Computed values

Crystal	Case	Theory	Remark	Minimum bond distance r_min(Al–O) [angstrom]	Largest bond length d(Al–O) [angstrom]
clean α-Al2O3(0001)	surface Al atom (bonded to 6 O; 0.7 Å below the adsorbate-free surface's top heavy atom) beside reacted SF4 (split into F3S (on O) and F (on Al)), coverage 0.73 per nm²	r2SCAN+rVV10	other products may be lower	1.72	2.21